First-principles data

Q: What does r2SCAN+rVV10 give for the Rh<sub>3</sub>SbTe<sub>2</sub>(010) surface [No. 63]?
A: The surface energy is 0.78 J/m^2.

Task: estimate the r2SCAN result for the orthorhombic lanthanum indate(001) surface [No. 62].
Answer: surface energy 1.23 J/m^2